amorphous Si0.74N0.26 (2.458 g/cc) by r2SCAN+rVV10 (remark: a learned potential made the glass) => tensile modulus 142 GPa, CN_avg 3.69, average bond length 2.116 Å, energy of formation from the elements -0.270 eV/atom, pressure (−Tr(σ)/3) -2.3 GPa
amorphous Si0.85N0.15 (2.255 g/cc) by r2SCAN+rVV10 (remark: a learned potential made the glass) => tensile modulus 119 GPa, CN_avg 3.80, average bond length 2.247 Å, energy of formation from the elements 0.0113 eV/atom, pressure (−Tr(σ)/3) -4.2 GPa
amorphous Si0.54N0.33C0.13 (2.894 g/cc) by r2SCAN+rVV10 (remark: a learned potential made the glass) => tensile modulus 235 GPa, average bond length 1.903 Å, energy of formation from the elements -0.477 eV/atom, pressure (−Tr(σ)/3) -2.0 GPa
amorphous Si–H (63 at.% Si and 37 at.% H, 1.960 g/cc) by r2SCAN+rVV10 (remark: a learned potential made the glass) => tensile modulus 64.7 GPa, CN_avg 4.01, average bond length 2.341 Å, energy of formation from the elements 0.189 eV/atom, pressure (−Tr(σ)/3) 1.8 GPa
amorphous Si–N–H (31 at.% Si, 43 at.% N and 26 at.% H, 2.112 g/cc) by r2SCAN+rVV10 (remark: a learned potential made the glass) => tensile modulus 99.8 GPa, average bond length 1.758 Å, energy of formation from the elements -0.789 eV/atom, pressure (−Tr(σ)/3) -1.5 GPa
amorphous Si0.57C0.25B0.18 (2.584 g/cc) by r2SCAN+rVV10 (remark: a learned potential made the glass) => tensile modulus 185 GPa, average bond length 2.033 Å, energy of formation from the elements 0.272 eV/atom, pressure (−Tr(σ)/3) -2.2 GPa
amorphous Si76H24 at 2.285 g/cm³ by r2SCAN+rVV10 (remark: a learned potential made the glass) => tensile modulus 102 GPa, CN_avg 4.01, average bond length 2.327 Å, energy of formation from the elements 0.239 eV/atom, pressure (−Tr(σ)/3) 4.4 GPa
amorphous C–H (52 at.% C and 48 at.% H, 1.373 g/cc) by r2SCAN+rVV10 (remark: a learned potential made the glass) => tensile modulus 37.9 GPa, CN_avg 3.30, average bond length 1.442 Å, energy of formation from the elements 0.0654 eV/atom, pressure (−Tr(σ)/3) 1.2 GPa